Simulation summary

Compound & Case & Functional & Remark & Result \\
\hline
a-Si$_{3}$N$_{4}$ with 4.3 NH$_{2}$/nm² and 4.3 NH/nm² & RuO4 adsorbed on a full inhibitor layer of acetylacetone (enol) (bound by Hacac + NH2* → C5H7O2* + NH3; 3.4 per nm²), lateral cell area: 1.16 nm² & transition-state theory on optB88-vdW//r2SCAN+rVV10 & not checked against measurements; one patch of a glass that a learned potential made; the slab has a lower form; with estimated vibrations & activation energy of non-dissociative desorption at 250 °C (Arrhenius) 0.45 eV; lg(k$_{des}$/s⁻¹), molecular desorption, T = 150 °C 10.1; lg(k$_{des}$/s⁻¹), molecular desorption, T = 250 °C 11.1; lg(k$_{des}$/s⁻¹), molecular desorption, T = 350 °C 11.8 \\
OH-terminated amorphous SiO$_{2}$ (4.1 OH nm⁻²) & HfCl4 adsorbed on a full inhibitor layer of dichlorodimethylsilane (bound by SiMe2Cl2 + H* → SiC2H6Cl* + HCl; 2.8 per nm²), less one molecule per cell,, lateral cell area: 1.45 nm² & transition-state theory on HSE06-D3(BJ)//r2SCAN+rVV10 & not checked against measurements; one patch of a glass that a learned potential made; the slab has a lower form; with estimated vibrations & activation energy of non-dissociative desorption at 250 °C (Arrhenius) 1.03 eV; lg(k$_{des}$/s⁻¹), molecular desorption, T = 150 °C 5.4; lg(k$_{des}$/s⁻¹), molecular desorption, T = 250 °C 7.7; lg(k$_{des}$/s⁻¹), molecular desorption, T = 350 °C 9.3 \\
W (110), bare & MoCl5 adsorbed on a full inhibitor layer of dichlorodimethylsilane (bound by SiMe2Cl2 → SiC2H6* + 2 Cl*; 2.0 per nm²), lateral cell area: 1.48 nm² & transition-state theory on r2SCAN+rVV10 & not checked against measurements; the inhibitors move aside, over an unknown barrier; with estimated vibrations & activation energy of non-dissociative desorption at 400 °C (Arrhenius) 2.71 eV; log10 of the prefactor of molecular desorption in s⁻¹ at 400 °C 18.7; lg(k$_{des}$/s⁻¹), molecular desorption, T = 250 °C -7.4; lg(k$_{des}$/s⁻¹), molecular desorption, T = 400 °C -1.6; lg(k$_{des}$/s⁻¹), molecular desorption, T = 550 °C 2.1 \\
Ru (0001), bare & bis(ethylcyclopentadienyl)ruthenium adsorbed on a full inhibitor layer of methanethiol (bound by MeSH → CH3S* + ½ H2; 6.3 per nm²), less one molecule per cell,, lateral cell area: 1.57 nm² & transition-state theory on rev-vdW-DF2//r2SCAN+rVV10 & not checked against measurements; with estimated vibrations & activation energy of non-dissociative desorption at 250 °C (Arrhenius) 0.56 eV; lg(k$_{des}$/s⁻¹), molecular desorption, T = 150 °C 11.6; lg(k$_{des}$/s⁻¹), molecular desorption, T = 250 °C 12.9 \\